First-principles data

model SiOCH: methylated a-SiO2, 2.8 Si-CH3 nm⁻², 1.4 OH nm⁻², Si3H8 adsorbed, 1.45 nm² of surface per supercell | HSE06-D3(BJ)//r²SCAN+rVV10 (remark: not checked against measurements; one patch of a glass that a learned potential made; the slab may have a lower form) | non-dissociative adsorption energy (negative if bound) -0.68 eV